ordered Cs0.6Na0.4I0.6Cl0.4 (space group #139) | r2SCAN shifted to the HSE06 gap with spin–orbit coupling | direct absorption onset at α = 1 μm⁻¹: 4.73 eV | theoretical excess of the optical onset over the energy gap: 0.30 eV | direct absorption onset at α = 10 μm⁻¹: 5.51 eV | direct absorption coefficient at 589 nm: 0.00 per μm | photovoltaic efficiency limit of a 0.5 μm film from direct optical transitions: 0.0 %
C18H30N4S2 (space group #2) | r2SCAN+rVV10 shifted to the HSE06 gap | direct absorption onset at α = 1 μm⁻¹: 4.86 eV | theoretical excess of the optical onset over the energy gap: 0.04 eV | direct absorption onset at α = 10 μm⁻¹: 4.93 eV | direct absorption coefficient at 589 nm: 0.00 per μm | photovoltaic efficiency limit of a 0.5 μm film from direct optical transitions: 0.0 %
Bi2O2(C4O4) (space group #12) | r2SCAN+rVV10 shifted to the HSE06 gap | direct absorption onset at α = 1 μm⁻¹: 4.00 eV | theoretical excess of the optical onset over the energy gap: 0.60 eV | direct absorption onset at α = 10 μm⁻¹: 4.60 eV | direct absorption coefficient at 589 nm: 0.00 per μm | photovoltaic efficiency limit of a 0.5 μm film from direct optical transitions: 0.0 %
Ba3CeAl2O8 (space group #164) | r2SCAN shifted to the HSE06 gap | direct absorption onset at α = 1 μm⁻¹: 3.62 eV | theoretical excess of the optical onset over the energy gap: 0.34 eV | direct absorption onset at α = 10 μm⁻¹: 3.97 eV | direct absorption coefficient at 589 nm: 0.00 per μm | photovoltaic efficiency limit of a 0.5 μm film from direct optical transitions: 0.8 %
C32H28CaO14PbS4 (space group #12) | r2SCAN+rVV10 shifted to the HSE06 gap | direct absorption onset at α = 1 μm⁻¹: 3.64 eV | theoretical excess of the optical onset over the energy gap: 0.07 eV | direct absorption onset at α = 10 μm⁻¹: 4.54 eV | direct absorption coefficient at 589 nm: 0.00 per μm | photovoltaic efficiency limit of a 0.5 μm film from direct optical transitions: 0.5 %
RbYMnSe3 (space group #63) | r2SCAN+rVV10 shifted to the HSE06 gap | direct absorption onset at α = 1 μm⁻¹: 3.18 eV | theoretical excess of the optical onset over the energy gap: 0.23 eV | direct absorption onset at α = 10 μm⁻¹: 3.33 eV | direct absorption coefficient at 589 nm: 0.00 per μm | photovoltaic efficiency limit of a 0.5 μm film from direct optical transitions: 3.0 %
CaSO4 (space group I41/a) | r2SCAN shifted to the HSE06 gap | direct absorption onset at α = 1 μm⁻¹: 8.55 eV | theoretical excess of the optical onset over the energy gap: 0.29 eV | direct absorption onset at α = 10 μm⁻¹: 8.73 eV | direct absorption coefficient at 589 nm: 0.00 per μm | photovoltaic efficiency limit of a 0.5 μm film from direct optical transitions: 0.0 %
Cs2MnSiSe4 (space group Fddd) | r2SCAN+rVV10 shifted to the HSE06 gap | direct absorption onset at α = 1 μm⁻¹: 3.42 eV | theoretical excess of the optical onset over the energy gap: 0.23 eV | direct absorption onset at α = 10 μm⁻¹: 4.22 eV | direct absorption coefficient at 589 nm: 0.00 per μm | photovoltaic efficiency limit of a 0.5 μm film from direct optical transitions: 1.6 %
CsLi2Cl3 (space group Pbcn) | r2SCAN+rVV10 shifted to the HSE06 gap | direct absorption onset at α = 1 μm⁻¹: 6.99 eV | theoretical excess of the optical onset over the energy gap: 0.09 eV | direct absorption onset at α = 10 μm⁻¹: 7.82 eV | direct absorption coefficient at 589 nm: 0.00 per μm | photovoltaic efficiency limit of a 0.5 μm film from direct optical transitions: 0.0 %
C14H13BrO3 (space group #2) | r2SCAN+rVV10 shifted to the HSE06 gap | direct absorption onset at α = 1 μm⁻¹: 4.41 eV | theoretical excess of the optical onset over the energy gap: 0.01 eV | direct absorption onset at α = 10 μm⁻¹: 4.81 eV | direct absorption coefficient at 589 nm: 0.00 per μm | photovoltaic efficiency limit of a 0.5 μm film from direct optical transitions: 0.0 %
ordered Cs0.6Li0.4Br0.6Cl0.4 (space group #139) | r2SCAN+rVV10 shifted to the HSE06 gap | direct absorption onset at α = 1 μm⁻¹: 5.86 eV | theoretical excess of the optical onset over the energy gap: 0.11 eV | direct absorption onset at α = 10 μm⁻¹: 6.48 eV | direct absorption coefficient at 589 nm: 0.00 per μm | photovoltaic efficiency limit of a 0.5 μm film from direct optical transitions: 0.0 %
Ca2SI2 (space group #166) | r2SCAN shifted to the HSE06 gap with spin–orbit coupling | direct absorption onset at α = 1 μm⁻¹: 4.15 eV | theoretical excess of the optical onset over the energy gap: 0.76 eV | direct absorption onset at α = 10 μm⁻¹: 4.51 eV | direct absorption coefficient at 589 nm: 0.00 per μm | photovoltaic efficiency limit of a 0.5 μm film from direct optical transitions: 0.0 %